{"formula": "CuHg2TlTe4", "sg": "Cm", "xc": "mBEEF", "enthalpy of formation [eV per atom]": -0.2}
{"formula": "Cu2HgIn2SeS4", "sg": "Cm", "xc": "PET-OMAD-S (machine-learned potential)", "enthalpy of formation [eV per atom]": -0.4}
{"formula": "ZnSiSb2", "sg": "Pna21", "xc": "vdW-DF2", "enthalpy of formation [eV per atom]": 0.0}
{"formula": "Ga5In3P8", "sg": "P3m1", "xc": "r2SCAN+rVV10", "enthalpy of formation [eV per atom]": -0.4}